Simulation summary

Q: What does RPA, on RPBE's structures give for the (111) face of C54-titanium disilicide (sites: 1)?
A: The adsorption energy ΔE_ads of H at the random-phase approximation (RPA) level is -0.17 eV, the OH adsorption energy (RPA) is -0.66 eV and the RPA adsorption energy of H relative to that of OH is 0.49 eV.

Task: estimate the RPA, on RPBE's structures result for the (11-20) surface of Rh3Zn2Sb in P-3m1.
Answer: adsorption energy ΔE_ads of H at the random-phase approximation (RPA) level -0.46 eV, CO adsorption energy (RPA) -1.38 eV and RPA adsorption energy of H relative to that of CO 0.92 eV